aqueous cleavage of the Si-O bond of Si-OH at a corner of the cage Si4O6, whose other corners bear H (a cluster model of SiO2) by HF, 3 additional explicit H₂O, etchant at 1 mol L⁻¹, associative reaction path
functional: ωB97M-V/SMD//B3LYP-D4
remark: this method missed its lab check
E_el(reactant complex) − E_el(separated reactants): -27.3 kJ/mol
ΔE‡_el (separated reactants → TS1, Si-F bond formation): -12.9 kJ/mol
first-intermediate (adduct) electronic energy relative to the free reactants: -43.1 kJ/mol
TS2 electronic energy (H transfer, vs. free reactants): -27.2 kJ/mol
electronic energy of the addition intermediate Int2 relative to the separated-reactant asymptote: -41.7 kJ/mol
ΔE_el(TS3, Si–O formation) vs. separated reactants: -23.4 kJ/mol

silicon–carbon bond scission by the HF2⁻ ion in water for SiC or SiCO modeled as the cluster Si(CH2SiH3)F2-CH2SiH3, 3 additional explicit H₂O, etchant at 1 mol L⁻¹, associative reaction path
functional: ωB97M-V/SMD//B3LYP-D4
remark: this method missed its lab check
E_el(reactant complex) − E_el(separated reactants): -26.8 kJ/mol
ΔE‡_el (separated reactants → TS1, Si-F bond formation): -23.1 kJ/mol
E_el(adduct intermediate) − E_el(separated reactants): -41.1 kJ/mol
electronic energy of TS2 (Si-C bond cleavage and H transfer) relative to the separated reactants: 80.3 kJ/mol
electronic energy of the post-reactive complex measured from the reactants at infinite separation: -153.5 kJ/mol